formula	symmetry	system	method	remark	result
GaB2N2P	I-4m2	-0.5% biaxial strain in the (110) plane	SCAN	-	E(ε) − E(0) 0.784 meV per atom; mean in-plane stress (negative in compression) -2.411 GPa
Sr4CdHgAs4	Cm	(001) plane strained biaxially by -0.5%	r²SCAN	-	E(ε) − E(0) 0.404 meV per atom; mean in-plane stress (negative in compression) -0.449 GPa
ordered Rb0.5K0.5O	C2/c	uniaxial strain ε = +0.75% along [001]	r²SCAN	-	E(ε) − E(0) 0.106 meV per atom; stress along the uniaxial loading direction (positive for tension) 0.224 GPa
LiNbO3-type ZnTiO3	R3c	+3% biaxial strain in the (0001) plane, other dimensions held	r²SCAN	-	E(ε) − E(0) 27.13 meV per atom; mean in-plane stress (negative in compression) 13.13 GPa
RuNi3Si8	Pm-3m	(001) plane strained biaxially by +1.6%	r²SCAN	doubtful	E(ε) − E(0) 2.849 meV per atom
Sn2Pb2S2TeSe	Pm	uniaxial strain ε = +2.4% along [100]	rVV10	-	E(ε) − E(0) 1.117 meV per atom; stress along the uniaxial loading direction (positive for tension) 0.485 GPa
Rh2Ni2Mg3In	Fmmm	-1.5% biaxial strain in the (100) plane	PET-MAD-S 1.6 (machine-learned potential)	-	E(ε) − E(0) 3.447 meV per atom; mean in-plane stress (negative in compression) -2.496 GPa
3C-AlN	-	uniaxial strain ε = +1.5% along [001]	PBEsol+D3(BJ)	-	E(ε) − E(0) 1.210 meV per atom; stress along the uniaxial loading direction (positive for tension) 2.721 GPa
MnAgZnIn	P4mm	uniaxial strain ε = -2.25% along [110]	AM05	doubtful	E(ε) − E(0) 2.082 meV per atom
B3PAsSb	Cm	-1.6% uniaxial strain along [100]	PET-OMAD-S (machine-learned potential)	-	E(ε) − E(0) 3.035 meV per atom; stress along the uniaxial loading direction (positive for tension) -4.357 GPa
Na2LiAg3C6	R32	+0.75% uniaxial strain along [11-20]	PBEsol+D3	-	E(ε) − E(0) -0.005 meV per atom; stress along the uniaxial loading direction (positive for tension) 0.090 GPa
Al2PAsO8	Cmmm	[001]–[100] shear strain: +3.6%	PET-MAD-S 1.6 (machine-learned potential)	-	E(ε) − E(0) 8.401 meV per atom; shear stress 8.852 GPa